Calculated properties

| compound | space group | system | method | remark | rigid ΔW_sep per Ru atom (doped minus pure crystal) [eV] | σ_max of the rigid traction–separation curve [GPa] | relative change in peak traction with respect to the pure crystal [%] |
|---|---|---|---|---|---|---|---|
| Mo | Im-3m | cleavage through a sheet of Ru on Mo sites in the (100) plane, 2.52 Ru per nm² or 1 per 4 primitive cells of the plane, neutral cell, cut between atomic planes 1.58 Å apart | r2SCAN | not checked against measurements; r2SCAN probably overstates the clean faces' magnetism | -1.18 | 40.4 | -5.9 |